Compound  Space group  System  expt.  Functional  Remark  Result
ordered Hf$_{0.5}$Zr$_{0.5}$NCl  R3m, rhombohedral  2D slab, 1-layer-thick film  -  PBEsol  doubtful  electron affinity 4.83 eV
Al$_4$In$_2$P$_3$As$_3$  Cm, monoclinic  -  -  B3LYP  -  calculated band gap 2.55 eV
Mg4CoO5  R-3m  -  -  PBEsol  -  lattice constant a 2.964 Å; lattice constant c 36.48 Å
orthorhombic ruthenium ditelluride  -  (100) surface plane, film thickness 5.3 Å  -  PET-OMAD-S (machine-learned potential)  -  surface energy 1.52 J/m²
L12 AgAu$_3$  Pm$\bar{3}$m, cubic  -  -  PBE  -  bulk modulus 128 GPa
WMoS3Te  P3m1  Br substituting for S (site 2 of 3), under +3% of biaxial strain in the (0001) plane (on the ordered crystal's own axes), 1 in 12  -  PBE+D3(BJ)  -  substitution energy 1.57 eV
Ru2GeSi  -  (100) film, about 10 Å thick, with Pd for the outermost Ge  -  r2SCAN  -  work function 4.57 eV
Ga$_2$AlPAs$_2$  P3m1, trigonal  neutral Ga-on-As antisite defect (Ga$_{As}$) (next to 3 Al and 1 Ga), 24-atom simulation cell, with respect to the elemental phases  -  PBEsol  doubtful  defect formation energy 2.38 eV
NbMn  -  thin film exposing the (010) face, approximately 11 Å thick, {110} in cubic notation  -  RPBE  doubtful  net moment 0.42 μB per atom
TaSn$_3$Se$_8$  P2/m, monoclinic  -  -  PBEsol  doubtful: it includes the strain energy of another functional's geometry  energy of formation -0.39 eV per atom
gamma-TiCu  -  (100) surface plane, film thickness 6.2 Å  -  PBEsol  -  work function 3.66 eV
Sn7Ge  P-43m  -  -  PET-OMAD-S (machine-learned potential)  -  volume 33.2 Å³ per atom
t-zirconia  -  (100) surface plane, film thickness 9.0 Å  bulk ZrO2 (tetragonal, P42/nmc): band gap = 5.8 eV  HSE06@PBE  -  calculated band gap 4.88 eV
CuAu-ordered In$_{0.5}$Ga$_{0.5}$Sb  -  -  -  LDA  -  highest zone-centre vibration of the computed cell 205.0 cm⁻¹; energy of mixing from InSb and GaSb in the F-43m structure 15.48 meV/atom
ordered Hf$_{0.5}$Ti$_{0.5}$Si  P2$_1$/m, monoclinic  -  -  PBE  -  lattice constant a 5.145 Å; lattice constant b 3.712 Å; lattice constant c 6.754 Å
cubic silver oxide  -  -  -  PBE  -  bulk modulus 70 GPa
NiZnSn2  -  (10-10) film, about 7 Å thick  -  vdW-DF-C09  -  density of states within about 0.2 eV of the Fermi level 0.617 states/eV per atom
GeSb$_2$Se$_2$Te$_2$  R3m, rhombohedral  neutral Se-on-Sb antisite defect (Se$_{Sb}$) (next to 3 Sb and 3 Se), 28-atom simulation cell  -  rev-vdW-DF2  -  mean outward shift of the defect site's first shell of neighbours 0.035 Å; largest shift of a host atom 0.169 Å
Sb4SSeTe4  Pm  -  -  PBE+D3(BJ)  -  lattice constant a 7.218 Å; lattice constant b 4.167 Å; lattice constant c 9.971 Å; density 6.320 g/cm³; mean distance to the nearest neighbour 2.898 Å; β of the conventional cell 103.8 °
PtAu  P4/mmm, tetragonal  -  -  LDA  -  bulk modulus 236 GPa
Ga4SeS3  Pm  neutral Ga interstitial, 32-atom cell, from the pure elements  -  PET-OMat-S (machine-learned potential)  -  defect formation energy 1.38 eV
Sn$_3$PtSe$_8$  P$\bar{3}$m1, trigonal  -  -  r2SCAN+rVV10  -  lattice constant a 3.801 Å
cerium(III) oxide  -  thin film exposing the (0001) face, approximately 12 Å thick  -  r2SCAN  -  net moment 0.40 μB per atom
Ni$_6$InAs  P4/mmm, tetragonal  neutral Ni vacancy (V$_{Ni}$) (next to 4 As and 8 Ni), 32-atom simulation cell, with respect to the elemental phases  -  MACE-MPA-0 (machine-learned potential)  -  defect formation energy 0.45 eV